Compound & Symmetry & System & Theory & Result \\
\hline
CoB & Cmcm & - & optB88-vdW & density of states within about 0.2 eV of the Fermi level 0.372 states/eV per atom; mean Fermi velocity 3.069 10⁵ m/s \\
cubic Hf$_3$Sb & Pm-3m & - & HSE06 & density of states within about 0.2 eV of the Fermi level 0.858 states/eV per atom; mean Fermi velocity 3.334 10⁵ m/s \\
hexagonal CaAg$_3$Si$_2$ & P6/mmm & - & PBEsol & density of states within about 0.2 eV of the Fermi level 0.462 states/eV per atom; shear modulus (Hill average) 30.19 GPa; Young's modulus (Hill average) 80.96 GPa; elastic constant C11 121.3 GPa; elastic constant C12 68.15 GPa; elastic constant C13 55.61 GPa \\
rhombohedral SrNiAuAg & R3m & - & LDA & density of states within about 0.2 eV of the Fermi level 0.520 states/eV per atom; mean Fermi velocity 5.271 10⁵ m/s \\
orthorhombic Fe$_2$CoSn$_3$ & Cmmm & - & PBEsol & density of states within about 0.2 eV of the Fermi level 0.818 states/eV per atom; spin polarisation near the Fermi level -54.01 %; shear modulus (Hill average) 62.14 GPa; Young's modulus (Hill average) 161.8 GPa; largest spin moment on one atom 1.500 μB; Poisson's ratio (Hill average) 0.302 \\
monoclinic BAl$_3$P$_2$Sb$_2$ & Cm & - & BEEF-vdW & density of states within about 0.2 eV of the Fermi level 0.076 states/eV per atom \\
cubic ZrRuRhGa & F-43m & +1.12% shear strain between [110] and [001] & HSEsol & density of states within about 0.2 eV of the Fermi level 0.036 states/eV per atom; energy relative to the unstrained cell 0.719 meV/atom; shear stress 1.378 GPa \\
tetragonal YHfCu$_2$ & P4/mmm & - & r2SCAN & density of states within about 0.2 eV of the Fermi level 0.920 states/eV per atom; mean Fermi velocity 2.990 10⁵ m/s; Drude plasma energy (mean over directions) 4.129 eV; Drude plasma energy (in the basal plane) 4.611 eV; Drude plasma energy (along c) 2.936 eV; resistivity times mean free path, ρλ (mean over directions) 12.79 10⁻¹⁶ Ω m² \\
cubic Ba$_3$MgO & Pm-3m & - & BLYP & density of states within about 0.2 eV of the Fermi level 0.943 states/eV per atom \\
ZrPd2 & I4/mmm & - & HSE06 & density of states within about 0.2 eV of the Fermi level 0.493 states/eV per atom; mean Fermi velocity 4.362 10⁵ m/s \\
rhombohedral CaIrGaMg & R3m & - & PBEsol & density of states within about 0.2 eV of the Fermi level 0.634 states/eV per atom; mean Fermi velocity 4.214 10⁵ m/s; shear modulus (Hill average) 20.16 GPa; Young's modulus (Hill average) 53.95 GPa; elastic constant C11 112.6 GPa; elastic constant C12 69.77 GPa \\
Hf2NbN2 & R-3m & - & r2SCAN+rVV10 & density of states within about 0.2 eV of the Fermi level 0.384 states/eV per atom \\
tetragonal RuNi$_2$Si$_3$ & P4/mmm & on the lattice of RuNi2Ga3 & PBEsol & density of states within about 0.2 eV of the Fermi level 0.305 states/eV per atom \\
tetragonal TaHfRu$_6$ & P4/mmm & - & r2SCAN+SOC & density of states within about 0.2 eV of the Fermi level 1.145 states/eV per atom \\
cubic NaCu$_2$ & Fd-3m & - & HISS & density of states within about 0.2 eV of the Fermi level 0.236 states/eV per atom; shear modulus (Hill average) 29.07 GPa; Young's modulus (Hill average) 73.74 GPa; elastic constant C11 87.00 GPa; elastic constant C12 36.06 GPa; elastic constant C44 31.75 GPa \\
Ga3AlN3As & P3m1 & - & optB86b-vdW & density of states within about 0.2 eV of the Fermi level 0.129 states/eV per atom \\